| Compound | Symmetry | Case | Theory | Remark | Metastable (+2/+1) thermodynamic transition level above the valence band edge [eV] |
|---|---|---|---|---|---|
| IGZO (InGaZnO4) | P2/m, monoclinic | Al dopant on a Zn site paired with a Zn vacancy, ordered arrangement of the alloy atoms | r2SCAN | the host may rearrange around Al_Zn–v_Zn(+2); a lower state of Al_Zn–v_Zn(+2) may be missing | 0.07 |